DFT results

crystal  symmetry  case  theory  result
Al₃BN₂P₂  No. 156  neutral nitrogen monovacancy (V_N) (next to 1 B), 32-atom simulation cell  vdW-DF-cx  density of states within about 0.4 eV of the Fermi energy 0.146 states/eV per atom
Rh₆SnSb (rhodium tin antimonide)  No. 225  indium at the tin position (In_Sn), 1/4 substitution  r2SCAN+SOC  density of states within about 0.4 eV of the Fermi energy 0.922 states/eV per atom
intermetallic Ru₂Al₃  No. 139  molybdenum at the ruthenium position (Mo_Ru), 1/10 substitution  hybrid DFT (HSE06)  density of states within about 0.4 eV of the Fermi energy 0.205 states/eV per atom
intermetallic Ta₂Nb₂Ir₅  No. 71  -  DFT (PBEsol)  density of states within about 0.4 eV of the Fermi energy 0.643 states/eV per atom; alloy formation enthalpy from the I4/mmm parent compounds Ta₄Ir₅ and Nb₄Ir₅ -0.671 meV/atom